Computed values

compound; space group; case; method; remark; result
Pb₂Bi₂Se₅; P3̄m1; -; ensemble Monte Carlo (on r²SCAN's valleys corrected by HSE06); -; "maximum drift velocity of electrons 0.90 10⁷ cm/s; field at which electrons reach 90% of their maximum velocity 18 kV/cm; electron mobility along the field by Monte Carlo 640 cm²/(V s); mean velocity of electrons over their first 50 nm at 100 kV/cm 1.37 10⁷ cm/s"
AlGeTe3; P-31m; bands: r2scan, direction: fastest, kelvin: 300, field: 100, length: 50; Monte Carlo on r²SCAN's valleys; -; "maximum drift velocity of electrons 0.443 10⁷ cm/s; field at which electrons reach 90% of their maximum velocity 60 kV/cm; fall of the electrons' velocity between the field of its maximum and twice that field 8 %; drift velocity of electrons at 100 kV/cm 0.44 10⁷ cm/s; mean energy of electrons at 100 kV/cm 0.125 eV; mean velocity of electrons over their first 50 nm at 100 kV/cm 0.47 10⁷ cm/s"
In4AsP3; P-43m; -; ensemble Monte Carlo (on r²SCAN's valleys corrected by HSE06); -; "maximum drift velocity of electrons 2.741 10⁷ cm/s; mean velocity of electrons over their first 50 nm at 100 kV/cm 5.48 10⁷ cm/s"
Mg₂CdO₃; I4/mmm; bands: hse06, direction: fastest, kelvin: 300, field: 100, length: 50; ensemble Monte Carlo (on r²SCAN's valleys corrected by HSE06); -; "maximum drift velocity of electrons 2.427 10⁷ cm/s; field at which electrons reach 90% of their maximum velocity 390 kV/cm; drift velocity of electrons at 100 kV/cm 1.07 10⁷ cm/s; mean energy of electrons at 100 kV/cm 0.052 eV; mean velocity of electrons over their first 50 nm at 100 kV/cm 1.01 10⁷ cm/s; electron mobility along the field by Monte Carlo 190 cm²/(V s)"
Ca₂HgSe₃; Cc; bands: r2scan, direction: fastest, kelvin: 300, field: 100, length: 50; Monte Carlo on r²SCAN's valleys; -; "maximum drift velocity of electrons 0.93 10⁷ cm/s; field at which electrons reach 90% of their maximum velocity 94 kV/cm; drift velocity of electrons at 100 kV/cm 0.87 10⁷ cm/s; mean energy of electrons at 100 kV/cm 0.126 eV; mean velocity of electrons over their first 50 nm at 100 kV/cm 0.861 10⁷ cm/s; electron mobility along the field by Monte Carlo 110 cm²/(V s)"
chalcopyrite BeSnAs2; I-42d; bands: hse06, direction: fastest, kelvin: 300, field: 100, length: 50, mass: 0.06, height: 0.43; ensemble Monte Carlo (on r²SCAN's valleys corrected by HSE06, with an input set by hand); with an input chosen by hand, with couplings borrowed from higher states; "maximum drift velocity of electrons 2.02 10⁷ cm/s; field at which electrons reach 90% of their maximum velocity 5.2 kV/cm; field at the electrons' peak velocity 8.0 kV/cm; fall of the electrons' velocity between the field of its maximum and twice that field 21 %; drift velocity of electrons at 100 kV/cm 0.86 10⁷ cm/s; mean energy of electrons at 100 kV/cm 0.595 eV"
Zn2GeS4; I-4; bands: hse06, direction: fastest, kelvin: 300, field: 100, length: 50; ensemble Monte Carlo (on r²SCAN's valleys corrected by HSE06); -; "maximum drift velocity of electrons 1.16 10⁷ cm/s; field at which electrons reach 90% of their maximum velocity 61 kV/cm; fall of the electrons' velocity between the field of its maximum and twice that field 7 %; drift velocity of electrons at 100 kV/cm 1.16 10⁷ cm/s; mean energy of electrons at 100 kV/cm 0.154 eV; mean velocity of electrons over their first 50 nm at 100 kV/cm 1.25 10⁷ cm/s"
Ag2CdSiSe3S; P1; bands: hse06, direction: fastest, kelvin: 300, field: 100, length: 50; ensemble Monte Carlo (on r²SCAN's valleys corrected by HSE06); -; "maximum drift velocity of electrons 1.52 10⁷ cm/s; field at which electrons reach 90% of their maximum velocity 29 kV/cm; field at the electrons' peak velocity 38 kV/cm; fall of the electrons' velocity between the field of its maximum and twice that field 32 %; drift velocity of electrons at 100 kV/cm 0.85 10⁷ cm/s; mean energy of electrons at 100 kV/cm 0.838 eV"